monoclinic Ga2O3, Ir substituting for Ga, Ga_oct site, q = 0 / DFT-r2SCAN / displacement of Ir from the lattice site 0.08 Å